* Mn7Ir (Fm-3m), [001] axis strained by +1%, remaining dimensions unchanged: r2SCAN DOS near E_F (about ±0.2 eV) 0.737 states/eV per atom, spin polarisation of the electronic states near the Fermi level -43.81 %, largest local spin magnetic moment μ_spin 3.827 μ_B
* Nb5Sb (Cmmm): PBEsol DOS near E_F (about ±0.2 eV) 0.853 states/eV per atom